DFT results

formula  space group  system  functional  calculated smallest direct gap [eV]
tetragonal B₄PAsSb₂  I4̄2m, tetragonal  +3% (001) biaxial strain  TM  0.607
tetragonal lithium gallium aluminum oxide Li₂GaAlO₄  I4̄, tetragonal  -  r²SCAN  4.954
Hf2N2Se  Immm  on the lattice of Hf2N2S  r²SCAN  2.373
monoclinic Ag₂La₂Sr₂SeS₅  Cm, monoclinic  -  DD-r2SCANH+SOC  2.421